P63/mmc BN(0001) on Pm-3m BaZrO3(100) was studied in r2SCAN+rVV10, where its separation work equals 0.50 J/m2, its shortest distance across the interface equals 2.82 Å and its interface dipole potential step ΔV equals -0.54 eV.
P-6m2 WC(10-11) on Fd-3m LiZn(111) was studied in r2SCAN+rVV10, where its separation work equals 2.62 J/m2, its shortest distance across the interface equals 2.06 Å and its contact potential difference equals 1.27 eV.
Within r2SCAN+rVV10, Pmmn Cu3Sn(001) on P-3m1 MgBe2N2(10-11) is found to have a shortest distance across the interface of 2.32 Å and an interface dipole potential step ΔV of 1.55 eV.
Within r2SCAN meta-GGA, an a-Sc0.7Zr0.3O1.65/Si stack (remark: a learned potential made the glass; this method failed its lab check) is found to have a dielectric film density of 4.135 g/cc and a high-frequency dielectric constant of the insulator of 4.194.
Pm-3m ScAl3(100) on R-3m NaN3(01-12) was studied in r2SCAN+rVV10 (remark: this method failed a lab check: work of separation), where its separation work equals 0.57 J/m2.
Fd-3m ZnCr2O4(100) on Fm-3m GeTe(100) was studied in r2SCAN+rVV10, where its separation work equals 1.49 J/m2, its shortest distance across the interface equals 1.82 Å and its interface dipole potential step ΔV equals 1.35 eV.
the SiGe(110)–Pd2Si interface was studied in r2SCAN meta-GGA, where its specific interface energy γ_i equals 1.00 J/m2.
ZrSiO4(101) with a Zn(0001) overlayer was studied in r2SCAN+rVV10, where its interfacial spacing d equals 2.31 Å.
P63/mmc C(0001) on Pm-3m LaAlO3(110) was studied in r2SCAN+rVV10, where its shortest distance across the interface equals 2.89 Å and its interface dipole potential step ΔV equals -0.24 eV.
the β-(AlxGa1−x)2O3 (x = 0.375)/β-AlxIn1−xGaO3 (x = 0.5) heterojunction, (010) orientation, at the in-plane lattice constant of β-Ga2O3 was studied in a dielectric-dependent hybrid+SOC, where its CBM of β-Al0.5In0.5GaO3 relative to β-Al0.75Ga1.25O3 equals -0.878 eV, its calculated energy gap of β-Al0.75Ga1.25O3 equals 5.781 eV and its calculated energy gap of β-Al0.5In0.5GaO3 equals 4.691 eV.
Within r2SCAN+rVV10 with HSE06 band edges, F-43m AlSb(110) with a P213 FeSi(110) overlayer is found to have a VBM of FeSi relative to AlSb of 0.06 eV and a CBM of FeSi relative to AlSb of -0.04 eV.
Within r2SCAN+rVV10 with HSE06 band edges, R-3m PtCoO2(01-12) on P-4m2 AlInAs2(100) [zincblende (110)] (remark: this method failed a lab check: a barrier's change between two metals on one substrate) is found to have a Schottky barrier to the conduction band of 0.43 eV and a Schottky barrier to the valence band of 0.97 eV.
Within r2SCAN+rVV10 with HSE06 band edges, a SnS2/GaS van der Waals heterostructure is found to have a CBM of SnS2 relative to GaS of -1.409 eV.
Within dielectric-dependent PBE0, an a-Sc0.6Zr0.4O1.46N0.16/GaN stack (remark: a learned potential made the glass) is found to have a calculated energy gap of the insulator of 4.758 eV.
W_Ni substitutional defect at the interface between NiSi(001) and Si(001) (sheet concentration of 1.12×10¹⁴ atoms/cm²) was studied in HSE06 hybrid DFT (remark: the contact is strongly strained; a lone dopant may differ; an idealized interface; the same calculation in r2SCAN failed its lab check), where its energy difference (Ni site in the 3rd atomic plane of NiSi minus main interface site) equals 0.00 eV and its energy difference ΔE (Ni site in the bulk-like region of NiSi minus main interfacial site) equals 1.69 eV.
Within r2SCAN+rVV10 with HSE06 band edges, I41md TaAs(101) on an I41/amd ScPO4(100) substrate (remark: this method failed a lab check: a barrier's change between two metals on one substrate) is found to have a Schottky barrier to the conduction band of 1.95 eV and a Schottky barrier to the valence band of 4.76 eV.
Within r2SCAN meta-GGA, the AlN(0001)–V2AlC interface is found to have a specific interface energy γ_i of 2.85 J/m2.
Lu3Si5 on Si(110), with segregated S was studied in r2SCAN meta-GGA, where its specific interface energy γ_i equals 0.17 J/m2.
Within r2SCAN+rVV10 with HSE06 band edges, P2/c ZnWO4(010) with a Fmmm Cs2P3(001) overlayer is found to have a VBM of Cs2P3 relative to ZnWO4 of 3.91 eV and a CBM of Cs2P3 relative to ZnWO4 of 0.95 eV.
Within r2SCAN with hybrid band edges, an a-Y2O3/GaAs stack (remark: a learned potential made the glass; this method failed its lab check) is found to have an electron barrier height of 1.771 eV and a hole barrier height of 2.461 eV.
Within a dielectric-dependent hybrid+SOC, the LaAlxSc1−xO3 (x = 0.75)/SrHfxGe1−xO3 (x = 0.25) heterojunction, (001) orientation, at the in-plane lattice constant of LaAl0.75Sc0.25O3 is found to have a VBM of LaAl0.75Sc0.25O3 relative to SrHf0.25Ge0.75O3 of 0.170 eV, a calculated energy gap of LaAl0.75Sc0.25O3 of 5.934 eV and a calculated energy gap of SrHf0.25Ge0.75O3 of 4.750 eV.
the 3C-SiC(110)–ErSb interface was studied in r2SCAN meta-GGA, where its specific interface energy γ_i equals 2.49 J/m2.
Pnnm CuSe2(010) on Pna21 MgGeN2(010) was studied in r2SCAN+rVV10, where its shortest distance across the interface equals 1.88 Å and its interface dipole potential step ΔV equals 1.40 eV.
Within r2SCAN+rVV10 with HSE06 band edges, I4/mcm Cr5B3(001) on I41/a SrZnF4(001) (remark: this method failed a lab check: a barrier's change between two metals on one substrate) is found to have a Schottky barrier to the conduction band of 0.60 eV and a Schottky barrier to the valence band of 7.06 eV.
Pm-3m YPd3(111) on a Fm-3m Na2O(111) substrate was studied in r2SCAN+rVV10 with HSE06 band edges (remark: this method failed a lab check: a barrier's change between two metals on one substrate), where its Schottky barrier to the conduction band equals 1.44 eV and its Schottky barrier to the valence band equals 2.15 eV.
Within r2SCAN with HSE06 band edges, the Si(100)–Lu3Si5 interface, with Pt segregation (remark: this method failed its lab check) is found to have a Schottky barrier to the conduction band of 0.05 eV and a Schottky barrier to the valence band of 1.07 eV.
Within r2SCAN with hybrid band edges, an a-Be2Nb2O7/4H-SiC stack (remark: a learned potential made the glass; this method failed a lab check: barrier for electrons) is found to have an electron barrier height of -0.425 eV.
Within r2SCAN+rVV10, P42/mnm MoO2(100) on P2/c ZnWO4(010) (remark: this method failed a lab check: work of separation) is found to have a separation work of 0.90 J/m2.
Within r2SCAN+rVV10 with HSE06 band edges, Fm-3m LuS(100) on a P6/mmm Li3N(10-10) substrate (remark: this method failed a lab check: a barrier's change between two metals on one substrate) is found to have a Schottky barrier to the conduction band of -0.19 eV and a Schottky barrier to the valence band of 2.20 eV.
the SiGe(100)–BeCu interface was studied in r2SCAN meta-GGA, where its specific interface energy γ_i equals 1.21 J/m2.
Within r2SCAN+rVV10, I4/mmm MoSi2(110) on Fm-3m HfB12(111) is found to have a separation work of 3.97 J/m2, a shortest distance across the interface of 2.16 Å and a contact potential difference of -1.17 eV.
R-3m Bi(01-12) on I-42d AgAlTe2(101) was studied in r2SCAN+rVV10 (remark: this method failed a lab check: work of separation), where its separation work equals 0.38 J/m2.